{"compound": "BaMn2Ge2", "space_group": "I4/mmm", "method": "MVS", "total magnetic moment per atom [μB/atom]": 1.38}
{"compound": "CrF6Fr", "space_group": "No. 166", "system": "ferromagnetic (10-11) sheets with alternating magnetization", "method": "HSE06", "total magnetic moment per atom [μB/atom]": 0.00}
{"compound": "Fe2P2O7", "space_group": "P21/c", "method": "HISS", "total magnetic moment per atom [μB/atom]": 0.73}
{"compound": "CuAl2-type FeGe2", "method": "rVV10", "total magnetic moment per atom [μB/atom]": 0.39}
{"compound": "Co4Fe2MnPd2", "space_group": "No. 156", "method": "rVV10", "total magnetic moment per atom [μB/atom]": 1.29}
{"compound": "Cu2GeMnS2Te2", "space_group": "No. 5", "method": "LDA", "total magnetic moment per atom [μB/atom]": 0.61}
{"compound": "Mn2O3", "space_group": "No. 148", "system": "-1% (0001) biaxial strain", "method": "r2SCAN", "total magnetic moment per atom [μB/atom]": 1.60}
{"compound": "Al3GaMn4Nb4Ru4", "space_group": "No. 215", "method": "HSE06", "total magnetic moment per atom [μB/atom]": 0.25}
{"compound": "BiCl6MnRb", "space_group": "No. 149", "system": "cell parameters taken from CsMnBiCl6", "method": "r2SCAN", "total magnetic moment per atom [μB/atom]": 0.56}
{"compound": "Pt3ReS8", "space_group": "No. 12", "method": "vdW-DF-C09", "total magnetic moment per atom [μB/atom]": 0.13}
{"compound": "Co2FeNi4Pt", "space_group": "No. 47", "method": "optB86b-vdW", "total magnetic moment per atom [μB/atom]": 1.12}
{"compound": "FeMn4Ni4Pt", "space_group": "No. 99", "system": "+1.6% (001) biaxial strain", "method": "PBEsol", "total magnetic moment per atom [μB/atom]": 1.92}
{"compound": "CCoEr", "space_group": "No. 131", "system": "uniaxially strained by +1.6% along [100]", "method": "PBEsol", "total magnetic moment per atom [μB/atom]": 1.07}
{"compound": "FeTi2S4", "space_group": "F-43m", "system": "+3% biaxial strain in the (111) plane, other dimensions held", "method": "PBEsol", "total magnetic moment per atom [μB/atom]": 0.00}
{"compound": "CuF3", "space_group": "No. 12", "system": "strained +4.5% in shear between [010] and [001]", "method": "LDA", "remark": "doubtful: a missing or small moment may come from starting with too little spin, or none", "total magnetic moment per atom [μB/atom]": 0.00}
{"compound": "AlVCl4I2", "space_group": "C2/m", "system": "on the lattice of VCrCl4I2", "method": "HSE06", "total magnetic moment per atom [μB/atom]": 0.25}
{"compound": "D03 AlFe3", "system": "-2% (111) biaxial strain", "method": "WC", "total magnetic moment per atom [μB/atom]": 1.45, "measured": "unstrained AlFe3 (Fm-3m): saturation moment per atom = 1.3 μB"}
{"compound": "Co2Ga2Ir2NiZn", "space_group": "No. 99", "method": "HSE06", "total magnetic moment per atom [μB/atom]": 0.48}
{"compound": "AgO8P2Rh", "space_group": "No. 12", "system": "+2% (001) biaxial strain", "method": "MS-PBEl", "total magnetic moment per atom [μB/atom]": 0.06}
{"compound": "Ti8Co3Ag", "space_group": "P4/mmm", "method": "HSE06", "total magnetic moment per atom [μB/atom]": 0.13}
{"compound": "Nb2Cu3Al", "space_group": "P63/mmc", "method": "r2SCAN", "total magnetic moment per atom [μB/atom]": 0.28}
{"compound": "CrLaO4", "space_group": "No. 88", "system": "in the ferromagnetic phase", "method": "vdW-DF-cx", "total magnetic moment per atom [μB/atom]": 0.17}
{"compound": "Cd2Fe3Ti", "space_group": "No. 123", "method": "BLYP", "remark": "doubtful", "total magnetic moment per atom [μB/atom]": 0.82}
{"compound": "BaCrNbO6Sr", "space_group": "No. 216", "system": "in the ferromagnetic phase", "method": "PBEsol", "total magnetic moment per atom [μB/atom]": 0.30}
{"compound": "C2Fe2Sm", "space_group": "No. 139", "method": "PBEsol+SOC", "total magnetic moment per atom [μB/atom]": 1.05}
{"compound": "IrNi2Si4V2", "space_group": "No. 156", "system": "[0001] axis strained by +2%, remaining dimensions unchanged", "method": "r2SCAN", "total magnetic moment per atom [μB/atom]": 0.21}
{"compound": "Ge2Ni2U", "space_group": "No. 139", "system": "+1% (100) biaxial strain", "method": "LDA", "total magnetic moment per atom [μB/atom]": 0.00}
{"compound": "Ni4Pt3Ru", "space_group": "No. 25", "method": "MGGAC", "total magnetic moment per atom [μB/atom]": 0.45}
{"compound": "CrHfN4Zr2", "space_group": "No. 5", "system": "cell parameters taken from HfZr2TiN4", "method": "r2SCAN", "total magnetic moment per atom [μB/atom]": 0.35}
{"compound": "Sr3MgFe2O9", "space_group": "P-3m1", "system": "-4.5% biaxial strain in the (0001) plane, other dimensions held", "method": "vdW-DF-C09", "total magnetic moment per atom [μB/atom]": 0.00}
{"compound": "CCo6Hf2", "space_group": "No. 225", "system": "in the ferromagnetic phase", "method": "PBEsol", "total magnetic moment per atom [μB/atom]": 0.20}
{"compound": "pyrochlore Gd2O7Sn2", "method": "r2SCAN", "total magnetic moment per atom [μB/atom]": 1.27}